DFT results

According to r²SCAN with the coupling to phonons, AcH2 (Fm-3m) has a r2SCAN Sommerfeld coefficient of 2.58 mJ/(mol K²).
At the r²SCAN with the coupling to phonons level, TaH2 (Fm-3m) shows a r2SCAN Sommerfeld coefficient of 4.36 mJ/(mol K²).